Relaxed structures from a DFT study of Si on Al's site next to Zr on Al's site in AlN (P63mc)

They can include metastable forms, forms that only their symmetry keeps from distorting, and reference structures, such as a clean host or a free molecule. Many lattices were held, and may come from another functional. Learned potentials proposed many of the starting structures, and made any amorphous part.

A supercell with the defect (78 Al, 80 N, 1 Si and 1 Zr atoms, net moment 2 μB), relaxed in HSE06:
160
Lattice="-12.4285 0 0 6.2142 -5.3817 9.9579 -1.5536 13.4542 0" pbc="T T T"
Al -9.318 1.836 0.012
Al -6.198 1.779 0.005
Al -3.101 1.805 -0.001
Al -12.458 1.859 0.012
Al -7.747 4.492 0.007
Al -4.668 4.473 -0.001
Al -1.568 4.51 0.004
Al -9.302 7.142 0.005
Al -12.425 7.18 0.002
Al -3.129 7.151 0.007
Al -10.806 9.806 0.02
Al -1.607 9.816 0.006
Al -7.768 9.854 0.005
Al -4.663 9.865 -0.001
Si -9.239 12.523 0.025
Al -3.174 12.549 0.014
Al -6.2 12.584 0.02
N -7.738 -0.898 1.805
N -4.656 -0.889 1.91
N -1.565 -0.894 1.91
N -9.312 1.795 1.898
N -6.21 1.788 1.896
N -3.107 1.798 1.901
N -0.006 1.805 1.908
N -10.874 4.481 1.896
N -7.76 4.484 1.907
N -4.663 4.481 1.901
N -1.557 4.489 1.904
N -9.313 7.163 1.906
N -6.214 7.175 1.9
N -3.116 7.165 1.909
N 0.001 7.174 1.901
N -10.863 9.851 1.908
N -7.763 9.867 1.901
N -4.663 9.867 1.904
N -1.559 9.853 1.904
N -10.866 -0.905 1.965
Al -10.879 0.882 2.478
Al -7.765 0.908 2.482
Al -4.653 0.903 2.502
Al -1.55 0.898 2.493
Al -9.322 3.59 2.489
Al -6.21 3.585 2.492
Al -3.105 3.591 2.494
Al -0.002 3.594 2.496
Al -10.875 6.274 2.487
Al -7.759 6.276 2.502
Al -4.669 6.274 2.5
Al -1.554 6.28 2.491
Al -9.315 8.958 2.494
Al -6.208 8.963 2.497
Al -3.109 8.965 2.49
Al -0.002 8.969 2.491
Al -10.889 11.654 2.468
Al -7.743 11.653 2.491
Al -4.656 11.66 2.499
Al -1.544 11.663 2.476
N -9.297 -1.795 4.375
N -6.218 -1.783 4.375
N -3.111 -1.79 4.393
N -0.007 -1.804 4.393
N -7.764 0.889 4.374
N -4.66 0.9 4.397
N -1.553 0.899 4.392
N 1.552 0.905 4.389
N -9.324 3.585 4.382
N -6.211 3.58 4.384
N -3.104 3.59 4.393
N -0.002 3.594 4.397
N -7.763 6.278 4.403
N -4.675 6.279 4.403
N -1.553 6.279 4.389
N 1.549 6.276 4.384
N -9.32 8.967 4.381
N -6.215 8.97 4.402
N -3.108 8.966 4.384
N 0.001 8.971 4.394
Al 1.556 -0.901 4.946
Al -7.767 -0.896 4.989
Al -4.66 -0.894 4.983
Al -1.55 -0.897 4.976
Al -9.325 1.79 4.972
Al -6.214 1.794 4.987
Al -3.103 1.794 4.983
Al 0.003 1.796 4.977
Al -7.768 4.472 4.969
Al -4.662 4.48 4.982
Al -1.554 4.489 4.985
Al 1.555 4.485 4.98
Al -9.328 7.175 4.971
Al -6.221 7.178 5.022
Al -3.11 7.173 4.963
Al 0 7.175 4.977
Al -7.777 9.873 4.967
Al -4.651 9.87 4.971
Al -1.558 9.863 4.981
Al 1.559 9.867 4.974
N -6.236 -3.562 6.85
N -3.1 7.171 6.85
N -3.078 -3.572 6.863
N -0.011 -3.603 6.894
N 3.107 -3.586 6.876
N -7.771 -0.886 6.879
N -4.66 -0.898 6.884
N -1.547 -0.893 6.875
N 1.552 -0.907 6.862
N -6.214 1.801 6.888
N -3.102 1.788 6.879
N 0.002 1.797 6.879
N 3.103 1.784 6.87
N -7.776 4.45 6.852
N -4.651 4.472 6.875
N -1.552 4.493 6.896
N 1.555 4.485 6.881
N -9.346 7.183 6.855
N -6.233 7.193 6.944
N -0.007 7.175 6.881
Al -7.826 6.232 7.449
Al -6.214 9.046 7.435
Al -6.222 -1.782 7.474
Al -3.096 -1.784 7.468
Al 0 -1.801 7.456
Al 3.106 -1.791 7.462
Al -7.77 0.907 7.473
Al -4.66 0.901 7.471
Al -1.547 0.896 7.466
Al 1.552 0.887 7.457
Al -6.213 3.611 7.478
Al -3.102 3.578 7.473
Al 0.004 3.588 7.469
Al 3.101 3.573 7.469
Al -4.626 6.259 7.481
Al -1.56 6.289 7.455
Al 1.548 6.28 7.47
Al -3.12 8.938 7.454
Al 0.004 8.97 7.462
Al 3.112 8.967 7.463
N -4.675 -4.2 9.291
N 4.39 6.132 9.301
N -1.549 -4.614 9.409
N 1.56 -4.478 9.368
N 4.66 -4.484 9.37
N -3.069 -1.767 9.369
N -0.006 -1.822 9.365
N 3.104 -1.787 9.367
N -6.242 -1.74 9.369
N -4.656 0.898 9.372
N -1.535 0.888 9.367
N 1.54 0.876 9.363
N 4.654 0.916 9.373
N -3.066 3.532 9.37
N 3.069 3.534 9.368
N -6.201 3.611 9.385
N -0.005 3.595 9.37
N -4.278 6.158 9.367
N -1.562 6.336 9.406
N 1.492 6.276 9.368
Zr -6.202 7.162 9.61
Al -4.659 -0.899 9.952
Al 0.003 1.795 9.956

A supercell with the defect (78 Al, 80 N, 1 Si and 1 Zr atoms), relaxed in HSE06:
160
Lattice="-12.4285 0 0 6.2142 -5.3817 9.9579 -1.5536 13.4542 0" pbc="T T T"
Al -6.213 1.799 0.009
Al -3.104 1.807 0.013
Al -10.869 4.483 0.017
Al -4.652 4.485 0.005
Al -6.215 7.174 0.002
Al -10.879 9.863 0.004
Al -7.776 9.87 0.013
Al -1.548 9.866 0.011
Al -12.429 12.55 -0.001
Al -9.325 12.556 0.008
Al -6.219 12.572 0.014
Al -3.104 12.56 0.011
N 0.004 1.745 1.85
N -1.559 4.496 1.839
N -10.874 -0.913 1.9
N -7.767 -0.906 1.905
N -4.658 -0.884 1.912
N -1.553 -0.907 1.904
N -9.315 1.771 1.885
N -6.21 1.796 1.909
N -3.091 1.816 1.92
N -7.748 4.488 1.89
N -4.637 4.484 1.91
N -9.296 7.194 1.864
N -6.215 7.176 1.898
N -3.126 7.184 1.877
N -0.026 7.177 1.869
N -10.882 9.852 1.908
N -7.764 9.875 1.905
N -4.666 9.866 1.895
N -1.554 9.861 1.907
N -10.876 4.481 1.965
Al -0.055 3.534 2.379
Al -10.868 6.342 2.406
Al -1.584 6.276 2.442
Al -10.87 0.882 2.474
Al -7.757 0.887 2.495
Al -4.646 0.913 2.5
Al -1.554 0.883 2.49
Al -9.275 3.556 2.474
Al -6.191 3.59 2.495
Al -3.066 3.617 2.538
Al -7.765 6.279 2.483
Al -4.663 6.281 2.49
Al -9.315 8.98 2.488
Al -6.214 8.97 2.49
Al -3.114 8.969 2.484
Al -0.011 8.954 2.513
Al -10.875 11.649 2.493
Al -7.76 11.667 2.496
Al -4.663 11.657 2.488
Al -1.554 11.651 2.495
N -0.22 3.413 4.233
N -9.184 3.49 4.348
N -1.674 6.259 4.331
N 1.604 6.488 4.277
N -9.323 -1.81 4.393
N -6.193 -1.782 4.394
N -3.115 -1.806 4.39
N -0.001 -1.809 4.394
N -1.576 0.841 4.389
N -7.736 0.86 4.394
N -4.628 0.925 4.398
N 1.559 0.886 4.38
N -6.15 3.59 4.393
N -7.77 6.273 4.387
N -4.69 6.286 4.387
N -0.027 8.923 4.41
N -9.298 9.014 4.387
N -6.218 8.967 4.393
N -3.12 8.971 4.388
N -2.975 3.679 4.455
Zr 1.424 4.58 4.918
Al -7.758 -0.921 4.98
Al -4.644 -0.877 4.979
Al -1.564 -0.93 4.983
Al 1.554 -0.913 4.973
Al -0.036 1.711 4.955
Al -9.286 1.751 4.972
Al -6.194 1.794 4.976
Al -3.066 1.842 4.981
Al -7.713 4.466 4.97
Al -4.599 4.501 4.985
Al -0.054 7.065 5.019
Al -9.276 7.243 4.972
Al -6.224 7.173 4.979
Al -3.16 7.183 4.973
Al -1.557 9.847 4.983
Al 1.532 9.839 4.975
Al -7.752 9.888 4.983
Al -4.667 9.864 4.98
Si -1.266 4.642 5.066
N -6.212 -3.586 6.886
N -3.107 -3.587 6.883
N -0.006 -3.583 6.886
N 3.102 -3.588 6.875
N -7.763 -0.906 6.882
N -4.655 -0.895 6.883
N -1.554 -0.9 6.885
N 1.55 -0.893 6.872
N -6.208 1.793 6.881
N -3.104 1.795 6.886
N 0.001 1.813 6.857
N 3.111 1.789 6.875
N -7.759 4.483 6.872
N -4.667 4.494 6.883
N -1.592 4.487 6.864
N -9.328 7.178 6.873
N -6.22 7.173 6.879
N -3.113 7.177 6.877
N -0.013 7.199 6.929
N 1.583 4.493 7.006
Al -6.205 -1.793 7.47
Al -3.107 -1.794 7.476
Al 0.002 -1.792 7.47
Al 3.103 -1.796 7.456
Al -7.763 0.892 7.454
Al -4.655 0.895 7.469
Al -1.55 0.899 7.46
Al 1.552 0.901 7.459
Al -6.209 3.592 7.462
Al -3.134 3.587 7.459
Al -0.016 3.603 7.49
Al 3.144 3.574 7.494
Al -7.772 6.276 7.467
Al -4.666 6.28 7.474
Al -1.561 6.293 7.49
Al 1.543 6.315 7.519
Al -6.212 8.965 7.462
Al -3.106 8.971 7.47
Al -0.005 8.988 7.483
Al 3.1 8.976 7.465
N 4.655 0.901 9.347
N -4.652 -4.496 9.355
N -1.547 -4.488 9.37
N 1.557 -4.47 9.387
N 4.652 -4.487 9.361
N -6.204 -1.796 9.378
N -3.106 -1.794 9.384
N 0.007 -1.791 9.371
N 3.104 -1.794 9.35
N -4.658 0.894 9.381
N -1.546 0.897 9.356
N 1.548 0.897 9.359
N -6.214 3.593 9.36
N -3.109 3.597 9.361
N -0.015 3.589 9.378
N 3.118 3.586 9.383
N -7.772 6.277 9.368
N -4.661 6.277 9.374
N -1.556 6.279 9.38
N 1.551 6.293 9.401
Al -6.211 -3.611 9.924
Al -3.104 -3.6 9.95
Al 4.651 -0.893 9.919
Al -6.226 1.8 9.935
Al -3.093 1.804 9.933
Al 3.101 1.793 9.946
Al 1.553 4.485 9.95
Al -1.542 -0.894 9.952
